DFT results

Within rev-vdW-DF2, rhombohedral Al4C3 [R-3m] is found to have a shortest Al-Al distance of 2.671 Å, a shortest Al-C distance of 1.924 Å and a shortest C-C distance of 3.170 Å.

Within r2SCAN meta-GGA, the Σ7 (111) twist grain boundary in fcc Al is found to have a shortest Al-Al distance of 2.65 Å.